Calculated properties

tetragonal InTl4Te3 (space group I4/mcm)
functional: DFT-HSE06
computed bandgap: 0.00 eV

Na5InO4 (space group P-4m2)
functional: DFT-HSE06
computed bandgap: 3.17 eV

tetragonal CuKH2 (space group I4/mcm)
functional: r2SCAN+rVV10
computed bandgap: 0.57 eV

trigonal Mg2Cu2Se2S (space group P-3m1), treated as non-magnetic
functional: HSEsol
computed bandgap: 1.74 eV

NaBa2CuThSe5 (space group Cm)
functional: r2SCAN+rVV10
computed bandgap: 1.15 eV

BaLu2O4 (space group Cmcm)
functional: DFT-r2SCAN
computed bandgap: 3.24 eV

rhombohedral sodium magnesium fluoride (NaMgF3) (space group R-3c)
functional: r2SCAN0
computed bandgap: 10.57 eV

Mg3Zn7Te10 (space group P-4m2)
functional: DFT-HSE06
computed bandgap: 2.41 eV